Calculated properties

Q: What does r2SCAN+rVV10 give for adsorbed Cl on the (2×1)-reconstructed Si(100) surface with each dimer atom capped by one H (coverage 0.85 per nm²) (remark: a bond of the surface opens)?
A: The deformation energy of the surface is 2.43 eV, the interaction energy of the deformed adsorbate and surface is -4.49 eV, the nonlocal dispersion term of the adsorption energy is -0.12 eV, the zero-point energy change on adsorption is 0.03 eV and the highest harmonic wavenumber of the adsorbate is 522 cm-1.

Task: estimate the r2SCAN+rVV10 result for SiH2(NEt2)2 adsorbed on bare α-quartz SiO2(0001), closed by siloxane bridges (coverage 0.70 per nm², intact).
Answer: deformation energy of the surface 0.00 eV, deformation energy of the adsorbate 0.01 eV, interaction energy of the deformed adsorbate and surface -0.57 eV and nonlocal dispersion term of the adsorption energy -0.45 eV

Q: What does r2SCAN+rVV10 give for MoOCl4 adsorbed on fluorinated monoclinic HfO2(-111), with 18.3 F per nm² (coverage 0.76 per nm², intact) (remark: the surface is metastable, as it has a lower form)?
A: The deformation energy of the surface is 0.06 eV, the deformation energy of the adsorbate is 0.10 eV, the interaction energy of the deformed adsorbate and surface is -0.93 eV, the nonlocal dispersion term of the adsorption energy is -0.43 eV, the zero-point energy change on adsorption is 0.02 eV and the highest harmonic wavenumber of the adsorbate is 1056 cm-1.

Q: What does r2SCAN+rVV10 give for adsorption system of XeF₂ on hydroxylated Al₂O₃(0001) (α phase), 15.3 bridging OH nm^-2 (coverage 0.73 per nm², intact)?
A: The deformation energy of the surface is 0.15 eV, the deformation energy of the adsorbate is 0.03 eV, the interaction energy of the deformed adsorbate and surface is -0.74 eV, the nonlocal dispersion term of the adsorption energy is -0.22 eV, the zero-point energy change on adsorption is 0.01 eV and the highest harmonic wavenumber of the adsorbate is 526 cm-1.

Task: estimate the r2SCAN+rVV10 result for C₂H₆ on the clean rutile TiO₂(110) surface (coverage 0.87 per nm², intact).
Answer: deformation energy of the surface 0.03 eV, deformation energy of the adsorbate 0.05 eV, interaction energy of the deformed adsorbate and surface -0.54 eV and nonlocal dispersion term of the adsorption energy -0.24 eV

Task: estimate the r2SCAN+rVV10 result for tricarbonyl(2,3-dimethylbutadiene)ruthenium adsorbed on Ru(0001), with a quarter layer of O in hcp hollows (2×2) (coverage 0.99 per nm², intact) (remark: at best metastable, as a reacted form is lower in r2SCAN+rVV10).
Answer: deformation energy of the surface 0.93 eV, deformation energy of the adsorbate 2.56 eV, interaction energy of the deformed adsorbate and surface -7.22 eV and nonlocal dispersion term of the adsorption energy -1.23 eV

Q: What does r2SCAN+rVV10 give for atomic H adsorbed on TiN(111), with a full layer of NH in the places of the next N (coverage 1.08 per nm²) (remark: an idealized termination)?
A: The deformation energy of the surface is 1.02 eV, the interaction energy of the deformed adsorbate and surface is -3.12 eV, the nonlocal dispersion term of the adsorption energy is -0.04 eV, the zero-point energy change on adsorption is 0.31 eV and the highest harmonic wavenumber of the adsorbate is 3333 cm-1.